DFT results

1. Mg<sub>3</sub>Ir<sub>2</sub>H<sub>6</sub> (P-3m1, #164): DFT-r2SCAN magnetic moment per atom 0.0 μB/atom
2. Tl<sub>2</sub>Te<sub>3</sub>Br (Cmcm, #63): r2SCAN+rVV10 magnetic moment per atom 0.0 μB/atom
3. PtSbTe (P213): r2SCAN+rVV10 magnetic moment per atom 0.0 μB/atom
4. NaAlV<sub>2</sub>O<sub>7</sub> (P2<sub>1</sub>/c, #14): DFT-r2SCAN magnetic moment per atom 0.0 μB/atom